Sb2Se3 [Pnma], sheet, 2 layers | PBE+D3(BJ) | computed smallest direct gap 0.887 eV [experiment: bulk Sb2Se3 (orthorhombic, Pnma): smallest direct gap = 1.17 eV (298 K)]
monoclinic AlMn₂As [P2₁] | PBE | lattice constant a 4.712 Å | lattice constant b 4.729 Å | lattice constant c 4.811 Å | density 6.571 g/cm³ | mean distance to the nearest neighbour 2.398 Å | β of the conventional cell 93.13 °
monoclinic AlSc₃YN₅ [Cm] | LDA | computed band gap 0.24 eV
tetragonal Ni₂LaGe₂ [I4/mmm] | MACE-MPA-0 (machine-learned potential) | energy of formation -0.70 eV per atom